Computed values

## a shorted capacitor of wurtzite AlN (0001) between RhAl(110) electrodes, 8 cation planes thick, CsCl-type RhAl strained to fit the film, abrupt single-domain model, polarized from bottom to top, with one N vacancy in the outermost layer at the bottom interface, one per 83 Å², neutral cell
PBEsol with a finer k-mesh on r²SCAN+rVV10 geometries results
remark: not checked against measurements; the electrode is strained by up to 6.4%; an electrode reconstructed
defect formation energy of the vacancy (chemical potential from N2 at 0 K, no correction applied): 2.18 eV

## aluminum- and titanium-doped Pca2_1 Hf0.5Zr0.5O2 with the two dopants on 6.25% and 3.12% of the cation sites respectively and 1.56% of the O sites vacant for charge compensation, unstressed, one Zr15Hf14Al2TiO63 SQS, uniform polarization inversion, polar → tetragonal → reversed polar
r²SCAN+rVV10 results
remark: the tetragonal structure is distorted
transition-state cell volume normalised by the number of cation sites: 33.28 Å3
theoretical E_g (at the transition state): 3.50 eV

## monoclinic ZrO2, space group P21/c, lattice-matched to the polar phase's (101) plane under +2% biaxial strain, in its own preferred orientation by energy
DFT (PBEsol) results
remark: not checked against measurements
energy referenced to the polar Pca21 film: 7.6 meV per formula unit

## the reaction H2* + Cl* → HCl* + H* on Si-terminated MnP-type RhSi(011) (axes b < a < c) precovered with 8.8 Cl per nm², 1.58 nm² cell
rev-vdW-DF2 results
remark: this method missed its lab check on clean surfaces' barriers; it binds differently on the clean surface
difference in gas-referenced transition-state energy between the covered and clean surfaces (covered − clean): 0.47 eV

## h-BN in P63/mmc, Mg on B's site next to Mg on B's site, at the measured lattice, charge -1, spin 1/2, about C1 symmetry, nucleus: N with 2 B at 1.40 Å and 1 Mg at 1.94 Å, 2.73 Å from the atom with the most spin
HSE06 hybrid DFT results
remark: this charge is never the stable one
smallest-magnitude principal value of the ¹⁴N hyperfine tensor: 10.7 MHz
¹⁴N HFC principal value A_ii (second largest in magnitude): 10.9 MHz
A(¹⁴N) principal value (largest in magnitude): 19.5 MHz
core contribution to A_iso(¹⁴N): -2.62 MHz

## Zn4SeS3 in P-43m, cubic, Pt_Zn, ordered alloy
r²SCAN with HSE06 band edges results
remark: a further charge may be stable
max. stable charge state q: 1 e
minimum stable charge state: -2 e

## non-crystalline La2Hf2O7, reaction La-O + HCl → La-Cl + H-O of one molecule with one La-O bond, at a representative 2.55 Å La–O bond, with the attacked La coordinated by 8 O, and the leaving O by 1 Hf and 3 La at 101°, 111° and 115° to that bond
rev-vdW-DF2 on r²SCAN+rVV10 geometries results
remark: the same calculation in r2SCAN+rVV10 missed its lab check on reaction energies; a learned potential made the glass; other bonds change too; the search is unsure in glasses with a metal; the molecule falls apart with no barrier; the attacked bond doesn't fully break; includes a lasting rearrangement of the glass
ΔE_r with respect to the isolated gas molecule and the empty glass host (exothermic if < 0): -0.06 eV

## clean NiSi(010) surface (indexed in Pnma with b as the shortest axis), N atom (bonded to 2 C and Hf, and to Si of the surface) of intact adsorbed HfCp(NMe2)3, θ = 0.44 nm⁻²
RPBE ΔSCF on r²SCAN+rVV10 geometries results
remark: its lab check passed, but had no case like this; the thin slab distorts; the surface is metastable, as it has a lower form
binding energy of the N 1s photoemission line (zero at the Fermi level, calibrated using one measured line): 399.56 eV

## the gas-phase dissociative electron attachment e⁻ + YH(OiPr)2 → YH(OiPr)⁻ + OiPr
B2GP-PLYP-D3(BJ)//ωB97X-D3(BJ) results
remark: not checked against measurements
thermochemical threshold at 0 K: 4.29 eV

## amorphous In-Zn mixed oxide with a molar In-to-Zn ratio of 1:5, Zn atom (bonded to 4 O; 3.84 Å from the defect) (the higher in coupling of 2 such) at interstitial H (charge -1; as a hydroxyl; nearest metals Zn at 2.0 Å, Zn at 2.3 Å, Zn at 2.5 Å, Zn at 2.5 Å and Zn at 2.8 Å)
HSE06 on r²SCAN geometries results
remark: such values missed their lab check; a learned potential made the glass; it may ionize in a larger cell; metals trap two of the electrons, and in HSE06 such forms are almost never as stable as charge +1
C_Q(⁶⁷Zn): 29.2 MHz

## indium monophosphide in F-43m, cubic, phosphorus recoil atom, 144-atom simulation box at 0 K, one trajectory at recoil energy 15.7 eV, 4 bonded In neighbours, knock-on along [0.17 -1 0.01] at 48° to the direction towards one of them, In atom 4.6 Å forward along the recoil axis and 1.7 Å off it
r²SCAN molecular dynamics results
PE at 3.42 fs, referenced to the perfect lattice: 0.57 eV
PE at 5.76 fs, referenced to the perfect lattice: 1.53 eV
PE at 8.18 fs, referenced to the perfect lattice: 2.81 eV
PE at 12.06 fs, referenced to the perfect lattice: 4.79 eV
PE at 17.77 fs, referenced to the perfect lattice: 6.09 eV
PE at 25.39 fs, referenced to the perfect lattice: 6.15 eV

## monolayer of SnS-type PbGeTe2 whose upper sublayer holds Ge and Te and whose lower sublayer holds Pb and Te, relaxed from a polar initial structure
HSE06 on r²SCAN+rVV10 geometries results
remark: not checked against measurements; another form is lower than the polar one
in-plane 2D polarization: 272 pC/m
electric potential of the vacuum above relative to the vacuum below: -0.708 V
mean effective charge of a metal cation over its polar off-centre shift: 5.2 e

## an As vacancy near the interface of Al2O3 on In0.5Ga0.5As(110), 7.1 Å into the In0.5Ga0.5As from interface 1, the upper (110) face of In0.5Ga0.5As against Al2O3, at a site bonded to 2 Ga + 2 In
TASK results
remark: one site in one model; includes a wider rearrangement of the stack; the same calculation in HSE06 missed its lab check
effective electron correlation energy, U_eff, of the defect in charge state -1: 0.92 eV
effective electron correlation energy, U_eff, of the defect in charge state -2: -0.17 eV

## amorphous In-Ga-Zn oxide (In:Ga:Zn = 2:3:1), O atom (bonded to 3 In and 1 Zn; 2.74 Å from the defect) at an O vacancy (charge +2; the missing O was bonded to 3 In and 1 Ga; nearest metals In at 2.4 Å, In at 2.4 Å, In at 2.5 Å, Ga at 2.6 Å and Ga at 2.6 Å)
r2SCAN meta-GGA results
remark: such values missed their lab check; a learned potential made the glass; includes a lasting rearrangement of the glass; the sign means little, as η is near 1
C_Q(¹⁷O): -2.54 MHz
quadrupole asymmetry parameter η: 0.91

## gas-phase dissociative ionization e⁻ + ScEt2(NH2) → ScEt2⁺ (rearranged) + NH2 + 2 e⁻
r²SCAN-D4//ωB97X-D3(BJ) results
remark: not checked against measurements
thermochemical threshold at 0 K: 9.49 eV

## the aqueous conversion of [Hf(C6H4NO2)(OH)3(H2O)2] (capped octahedral, singlet, ligand bound by 1 carboxyl O and 1 ring N) to [Hf(C6H4NO2)(OH)3(H2O)] (octahedral, singlet, ligand bound by 1 carboxyl O and 1 ring N), balanced by liquid water; ligand, in any protonation state: picolinate
PBE0-D3(BJ)/SMD//B3LYP-D4 with no outer waters results
remark: not checked against measurements
standard Gibbs energy change at 25 °C: -24.9 kJ/mol